DFT results

With GGA-PBEsol, we obtain for the (001) surface of TiW2 (I4/mmm) (4.7 Å film) a work function of 3.8 eV.
With r2SCAN+D3(BJ), we obtain for TaMo2S6 (Cm) a density of states within about 0.4 eV of the Fermi level of 0.275 states/eV per atom.
Calculations on a neutral Ni vacancy (site 1 of 2) in PtNi2Ga (I-4m2) (32-atom cell, from the pure elements) with r2SCAN+rVV10 yield a formation energy of 0.9 eV.
Calculations on a (001) film of YSc2Te4 (about 13 Å thick (on the ordered crystal's own axes)) with HSE12s yield a calculated band gap of 0.0 eV.
Calculations on an antimony substitutional on tellurium (6-fold site) in Te4O9 (R-3, rhombohedral) (1 in 8) with RS-DDH yield a calculated gap between filled and empty levels of 0.000 eV.
Calculations on neutral antisite tellurium on the gallium sublattice (site 1 of 2) in In5Ga3Te8 (I4/mmm, tetragonal) (32-atom cell, from the pure elements) with r²SCAN (remark: doubtful) yield a formation energy of 0.6 eV.
Calculations on Ag7Cu3 (Amm2) with EAM (force field) yield a volume of 16 Å³ per atom.
Calculations on the (001) surface plane of terbium dodecaboride (Fm-3m, cubic) (7.4 Å film) with r²SCAN yield a density of states within about 0.2 eV of the Fermi level of 0.238 states/eV per atom and a largest spin moment on one atom of 6.066 μB.
Calculations on a zirconium substitutional on titanium in TiAuAl2 (P4/mmm, tetragonal) (25% Zr) with HSE yield a density of states within about 0.4 eV of the Fermi level of 0.361 states/eV per atom.
Calculations on Si substituting for Ga (next to 2 As and 2 P) in Ga5P2As2Sb (C2) (1 in 15) with PET-MAD-S 1.6 (machine-learned potential) yield a substitution energy of 1.0 eV.
Calculations on a neutral W vacancy in WMn2Si (P4/mmm) (32-atom cell, from the pure elements) with vdW-DF2 (remark: doubtful: it includes the strain energy of another functional's geometry) yield a formation energy of 1.0 eV.
With HSE, we obtain for neutral antisite scandium on the hafnium sublattice (8-fold site) in ScHf2NbO8 (I-4, tetragonal) (24-atom cell) (remark: doubtful: a hybrid seldom loses a moment, so this one has probably kept a false state from its start) a calculated widest gap near the Fermi level of 4.451 eV, a calculated gap between filled and empty levels of 0.000 eV, a net spin moment of the cell of 0.000 μB and a largest spin moment on one atom of 0.110 μB.
Calculations on a neutral Sn vacancy (site 1 of 6) in Sn3Ge2 (Cm) (30-atom cell) with r²SCAN yield a mean outward shift of the defect site's first shell of neighbours of -0.669 Å and a largest shift of a host atom of 2.430 Å.
With HSEsol, we obtain for SrAgO2 (P4/mmm, tetragonal) a calculated band gap of 0.0 eV.
With rigid-ion Morse (force field), we obtain for MgFeAlO4 (Imma, orthorhombic) (remark: not the ground state) a bulk modulus of 205 GPa.
Calculations on the (010) surface plane of Mn2Co3Al (Cmmm, orthorhombic) (11.9 Å film) with r2SCAN+rVV10 yield a density of states within about 0.2 eV of the Fermi level of 0.678 states/eV per atom, a spin polarisation near the Fermi level of 27.54 % and a largest spin moment on one atom of 3.534 μB.